- clean Ir(111) surface, surface Ir atom (bonded to 9 Ir, and to In of the adsorbate; level with the adsorbate-free surface's top heavy atom; one of 3 alike) beside reacted InCl3 (split into Cl2In (on Ir) and Cl (on Ir)), at a coverage of 0.98/nm²: PBEsol ΔSCF on r2SCAN+rVV10 geometries (remark: its lab check passed, but had no case like this; other products may be lower) Ir 4f7/2 binding energy (referenced to the Fermi level, calibrated to one measured line) 60.34 eV, Ir 4f7/2 relative binding energy (substrate line set to zero) -0.47 eV